the reaction Mo(NH2)(Cp)* → Mo(Cp)* + NH2* on Mo/N-terminated β-Mo2N(001) was studied in rev-vdW-DF2, where its r(Mo···N) of the scissile bond in the transition structure equals 2.76 Å, its ν_imag of the transition state (magnitude, slab frozen) equals 176 1/cm, its net charge on the adsorbate at the saddle point (Bader partitioning) equals -0.44 e and its change in forward activation energy on including zero-point energy equals -0.03 eV.
the reaction Mo(N(CH3)2)* + H* → Mo* + HN(CH3)2* on Si-terminated hexagonal MoSi2(10-11) was studied in rev-vdW-DF2 (remark: the saddle is only one stage's, and another may be higher; DFT didn't follow the whole path), where its r(Mo···N) of the scissile bond in the transition structure equals 2.08 Å, its N···H distance in the TS geometry (bond making) equals 1.66 Å, its ν_imag of the transition state (magnitude, slab frozen) equals 745 1/cm, its net charge on the adsorbate at the saddle point (Bader partitioning) equals -0.02 e and its change in forward activation energy on including zero-point energy equals -0.06 eV.
the reaction Mo(N(CH3)2)3* → Mo(N(CH3)2)2* + N(CH3)2* on Mo(321) was studied in rev-vdW-DF2, where its r(Mo···N) of the scissile bond in the transition structure equals 2.71 Å, its ν_imag of the transition state (magnitude, slab frozen) equals 57 1/cm, its net charge on the adsorbate at the saddle point (Bader partitioning) equals -0.92 e and its change in forward activation energy on including zero-point energy equals -0.03 eV.
the reaction Mo((CH3)3CN)2(CH3NCH2)(N(CH3)2)* → Mo((CH3)3CN)2(N(CH3)2)* + CH3NCH2* on Si-terminated Mo3Si(110) was studied in rev-vdW-DF2 (remark: the barrier may be too low, as DFT didn't follow the whole path), where its r(Mo···N) of the scissile bond in the transition structure equals 2.98 Å, its ν_imag of the transition state (magnitude, slab frozen) equals 106 1/cm, its net charge on the adsorbate at the saddle point (Bader partitioning) equals -1.44 e and its change in forward activation energy on including zero-point energy equals -0.03 eV.
the reaction Mo((CH3)3CN)(N(CH3)2)* → Mo((CH3)3CN)* + N(CH3)2* on Si-terminated Mo5Si3(110) was studied in rev-vdW-DF2 (remark: the barrier may be too low, as DFT didn't follow the whole path), where its r(Mo···N) of the scissile bond in the transition structure equals 3.27 Å, its ν_imag of the transition state (magnitude, slab frozen) equals 86 1/cm, its net charge on the adsorbate at the saddle point (Bader partitioning) equals -1.12 e and its change in forward activation energy on including zero-point energy equals -0.01 eV.